Simulation summary

Pd6AgBi2 (C2/m) by r²SCAN -> plasma energy 4.23 eV, RMS Fermi velocity 5.50 ×10⁵ m/s, product of resistivity and mean free path 16.2 ×10⁻¹⁶ Ω m², lowest free-carrier plasma energy 3.62 eV, maximum Drude plasma frequency 4.79 eV, resistivity scaling figure of merit ρλ for the best axis 13.0 ×10⁻¹⁶ Ω m²
O8PaPuV2 (P1) by r2SCAN+U -> atomic volume 11.8 Å3/atom
AgCl4Sb (C2/c) by r2SCAN+rVV10 -> conduction-band mass along the layers 0.97 m_e, electron density-of-states effective mass 2.7 m_e, conduction band effective density of states Nc at 300 K 1.1e+20 per cm³, gap to the next-higher conduction band 0.20 eV, effective mass (holes) 0.79 m_e, in-plane effective mass of holes 0.66 m_e
MgO6Rb2Te2 (R-3m) by r²SCAN -> number of electrons in occupied 2p states per O atom 5.1, centre of gravity of the occupied O 2p states with respect to the top of the valence band -1.86 eV
AuSrZn (P-6m2) by r²SCAN -> ε′(633 nm) -7.2, imaginary relative permittivity (2nk) at 633 nm 13
AsBiPd4 (P2_1/m) by r²SCAN -> plasma energy 3.64 eV, RMS Fermi velocity 4.37 ×10⁵ m/s, product of resistivity and mean free path 17.7 ×10⁻¹⁶ Ω m², lowest free-carrier plasma energy 3.45 eV, maximum Drude plasma frequency 3.90 eV, resistivity scaling figure of merit ρλ for the best axis 15.8 ×10⁻¹⁶ Ω m²
Ag2Ba3Zn4 (C2/m) by r²SCAN -> distance between nearest zinc atoms 2.62 angstrom, nearest-neighbour bond length d(Ag–Zn) 2.72 angstrom, nearest-neighbour bond length d(Ba–Zn) 3.47 angstrom
Ag2GdO4 (C2/c) by r²SCAN -> energy separation to the next valence band of the same spin 0.00 eV